DFT results

| compound | space group | case | method | remark | result |
|---|---|---|---|---|---|
| bare Mo(110) surface | - | reaction MoO2Cl2 → MoO2Cl* + Cl* at a full inhibitor layer of ethanethiol (bound by EtSH → C2H5S* + ½ H2; 5.9 per nm²), slab cell with a surface area of 1.54 nm² | r2SCAN+rVV10 | not checked against measurements; the top may be a constrained point on the way into the layer | ΔE‡ relative to the separated reactants -0.28 eV |
| Rh | Fm-3m | Mo on Rh's site at the 1/2⟨110⟩ 60° dislocation, Burgers vector 1/2⟨110⟩, line along ⟨110⟩, glide plane (111), one defect per 8.0 Å of line | DFT-PBEsol | the same calculation in r2SCAN missed its lab check in other metals | Eb to the dislocation, positive if attractive 0.24 eV |
| In-Ga-O in the amorphous phase (In:Ga at. ratio 3:1) | - | H atom (of a hydroxyl; nearest O at 0.966 and 2.40 Å; its O has Ga at 2.03 Å (which has 6 O), In at 2.29 Å (6 O), In at 2.32 Å (4 O)) at interstitial H (charge -1; as a hydroxyl; nearest metals In at 2.6 Å, Ga at 2.6 Å, In at 2.8 Å, In at 2.8 Å and In at 3.1 Å) | HSE06 on r2SCAN geometries | such values missed their lab check, which had only other elements; a learned potential made the glass; it may ionize in a larger cell; metals trap two of the electrons, and in HSE06 such forms are almost never as stable as charge +1; includes a lasting rearrangement of the glass | ²H QCC (C_Q) 0.302 MHz; electric-field-gradient (EFG) asymmetry η 0.01 |
| gaseous Fe(CO)5 | - | name: pentacarbonyliron | PBE0-D3(BJ)//ωB97X-D3(BJ) | the double hybrid and the other functionals disagree | adiabatic ionisation potential (AIP) 7.70 eV |
| ZrO2:Ti (Pca2₁, Ti on 6.25% of cation sites) | - | +2% biaxial strain relative to the polar phase's (111) plane, lowest-energy orientation for this phase, one Zr30Ti2O64 SQS cell | r2SCAN+rVV10 | - | mean atomic charge of Ti from Bader analysis 2.35 e; mean atomic charge of Zr from Bader analysis 2.69 e; mean atomic charge of O from Bader analysis -1.33 e |
| removal of CO from gaseous Mo(CO)3 to leave Mo(CO)2 | - | - | ωB97M-V//ωB97X-D3(BJ) | not checked against measurements; a ground state's spin is unsure | BDE at 0 K 2.36 eV |
| gaseous MoF6 | - | 10 Pa diluted in 100 Pa N2 | unimolecular rate theory on ωB97M-V//PBE0-D3(BJ) | this method missed its lab check on main-group rates | log k upper limit (base 10, k in s⁻¹) for total one-step unimolecular decomposition at 100 °C -29.6; log k upper limit (base 10, k in s⁻¹) for total one-step unimolecular decomposition at 200 °C -19.4; log k upper limit (base 10, k in s⁻¹) for total one-step unimolecular decomposition at 300 °C -12.8; log k upper limit (base 10, k in s⁻¹) for total one-step unimolecular decomposition at 400 °C -8.2; T(k_tot,upper = 0.01 s⁻¹) for one-step unimolecular decomposition 640 °C |
| cubic cobalt monosilicide | P2_13 | Ge randomly substituted for Si, concentration 6% on the silicon sublattice, 3.1 per 100 sites overall | DFT-PBEsol | - | RMS atomic displacement from lattice sites 0.02 Å; largest principal strain against the perfect crystal at equal volume (in any cell, uncertain by up to 2 points) 0.1 % |